When a film of crystalline ScZrC2 on Al2O3 is calculated with r2SCAN (remark: a learned potential made the glass), the vacuum work function of the separated metal slab is 4.277 eV and the work per unit area to separate the interface without relaxation is 3.759 J/m².
When a 4H-SiC channel with a P2Si2O9 dielectric is calculated with r2SCAN (remark: a learned potential made the glass), the gate dielectric density is 2.057 g/cm³ and the insulator ε_∞ is 2.039.
When the GdSi/AlAs(001) contact is calculated with r2SCAN, the energy per unit interface area is 0.08 J/m².
We ran HSE06+SOC on the AlxGa1−xSb (x = 0.25)/InAs interface grown on GaSb(001) and found that its conduction band offset (InAs relative to Al0.25Ga0.75Sb) is -1.090 eV, its valence band offset (Al0.25Ga0.75Sb relative to InAs) is 0.473 eV, its calculated bandgap of Al0.25Ga0.75Sb is 0.880 eV and its calculated bandgap of InAs is 0.263 eV.